[TPSS] HfTa2C3 [I4/mmm]: density of states within about 0.4 eV of the Fermi level = 0.287 states/eV per atom
[PBE+D3(BJ)] ordered Hf0.5Ti0.5S0.5Se1.5 [P3m1], As at the Se position (site 3 of 3), substitution level 1/12: density of states within about 0.4 eV of the Fermi level = 0.240 states/eV per atom